Simulation summary

Q: What does r2SCAN give for a free-standing 1.42 nm thick (100) film of Mo (Im-3m) (9 atomic layers)?
A: The DOS at E_F is 0.856 states/(eV atom).

Q: What does PBEsol on rescaled r²SCAN geometries give for an unsupported (110) film with a thickness of 0.67 nm, made of W (Im3̄m) (3-atomic-layer slab, ordered F adsorption on the top side at a coverage of 7 × 10¹⁴ atoms/cm²)?
A: The DOS(E_F) normalised by the number of atoms in the conductor is 0.769 states/(eV atom).

Task: estimate the LDA on PBEsol geometries result for randomly distributed substitutional C on Si sites in TiSi₂ (Fddd) (c = 2.9/100 per lattice site, or 4% relative to Si sites only).
Answer: DOS at E_F 0.38 states/(eV atom)

Q: What does PBEsol on rescaled r²SCAN geometries give for a free-standing [100] nanowire (d = 0.65 nm) of Ir (Fm3̄m) (9 atoms per unit cell) (remark: functionals differ widely on its moments; its moments gain little, and may vanish with more k-points)?
A: The DOS at E_F is 1.99 states/(eV atom).

Task: estimate the PBEsol result for randomly distributed substitutional Pt on Ni sites in NiSi (Pnma) (c = 3.1/100 per lattice site, or 6% relative to Ni sites only).
Answer: DOS at E_F 0.28 states/(eV atom)

Q: What does PBEsol give for Mo lattice sites left vacant at random in Mo₂N (I4₁/amd) (c = 3.1/100 per lattice site, or 5% relative to Mo sites only) (remark: the perfect host distorts too; even the perfect host changes shape in PBEsol, so it may not keep this structure)?
A: The DOS at E_F is 0.54 states/(eV atom).

Task: estimate the PBEsol on rescaled r²SCAN geometries result for an unsupported (110) film with a thickness of 4.05 nm, made of NiAl (Pm3̄m) (number of atomic layers N = 20).
Answer: DOS at E_F 0.418 states/(eV atom)

Q: What does r2SCAN give for an unsupported (110) film with a thickness of 0.4 nm, made of Rh (Fm3̄m) (number of atomic layers N = 3) (remark: magnetic here, unlike the bulk, perhaps spuriously; functionals differ widely on its moments)?
A: The DOS at E_F is 1.56 states/(eV atom).